First-principles data

Calculations on InAlTe₂ [Cm] with HSE06 yield a volume per atom of 32.5 Å³/atom.
Calculations on Li₂CdSiSe₃Te [Cm] with MS2 yield a directionally averaged hole effective mass (harmonic mean) of 1.041 m₀.